Calculated properties

Task: estimate the DFT-PBE result for VO2 (vanadium dioxide) (space group #26) (pressurized to 3 GPa) (remark: not the ground state; doubtful: the cells may differ in a second way, such as a distortion that only some of them made, so their differences needn't come from the stated change).
Answer: lattice constant a 2.828 Å, lattice constant b 4.822 Å, lattice constant c 9.240 Å, density 4.371 g/cm³, mean distance to the nearest neighbour 1.843 Å and shortest distance from O to its first shell of neighbours 1.819 Å
As measured, VO2 (P21/c) at ambient pressure has a density of 4.65 g/cm³ (specific gravity).